- wurtzite ZnO [No. 186], silver–gallium defect pair (Ag(Zn)–Ga(Zn)), charge 0, atom: Ag with 4 O at 2.24 to 2.37 Å, part of the defect: r²SCAN QTAIM atomic charge of Ag in the ground state 0.55 e
- cubic NiSi2 [No. 225], added Ag atom, having replaced one Si by kick-out, that Si pushed off its site: r²SCAN net Bader charge of silver -0.20 e, μ(Ag) 0 μ_B, Ω_rel 20.4 Å³, minimum Ag-Si distance 2.48 Å, minimum Ag-Ni distance 2.53 Å
- RuTi [Pm-3m], Ag migration by the vacancy mechanism, on Ru's site, paired with a vacancy of Ru: r²SCAN Bader atomic charge of silver in the transition-state configuration -1.06 e, local magnetic moment on Ag in the transition state 0 μ_B, relaxation volume at the saddle point 5.7 Å³, nearest silver-titanium distance at the transition state 2.69 Å, nearest silver-ruthenium distance at the transition state 3.04 Å
- interstitially incorporated Ag in amorphous La2O3, defect charge +1, ensemble average over cells: r²SCAN (remark: a learned potential made the glass) Ag Bader charge, initial configuration of migration 0.45 e, total magnetic moment in the initial state of migration 0.0 μ_B, NN distance of Ag (initial state, IS, of the migration path) 2.09 Å